Calculated properties

orthorhombic SnSe (space group Pnma, orthorhombic), +1.2% biaxial strain in the (100) plane
functional: DFT-PBEsol
calculated electronic band gap: 0.5 eV
measured: unstrained SnSe (orthorhombic, Pnma): band gap = 0.9 eV

YGaO3 (space group P3m1, trigonal)
functional: DFT-HSE06
calculated electronic band gap: 2.6 eV